Simulation summary

La7Lu (Fm-3m, cubic) by anisotropic Eliashberg theory in PBEsol → superconducting critical temperature Tc (anisotropic Migdal–Eliashberg) 8.1 K